DFT results

HSE06 predicts that substitutional Li on the B site in hexagonal BN (remark: the host's gap may be too narrow) has a transition level above valence band (+1/0) of 0.31 eV and a transition level below conduction band (+1/0) of 5.20 eV.
DD-PBE0 on HSE06 geometries gives the Ga–N complex (Ga_{As}–N_{As}) in GaAs (charge 0, spin 1, about Cs symmetry, nucleus: Ga with 3 As at 2.46 to 2.47 Å and 1 Ga at 2.48 Å, 2.48 Å from the atom with the most spin) (remark: the ground state is unsure; the isotropic part lacks core polarization) an isotropic ⁶⁹Ga hyperfine coupling a of 82.2 MHz and an axial ⁶⁹Ga hyperfine coupling b (A∥ = a + 2b) of 10.2 MHz.